MnMgP in #129 / DFT-r2SCAN / nearest-neighbour Mn–P distance: 2.46 Å / nearest-neighbour Mg–P distance: 2.60 Å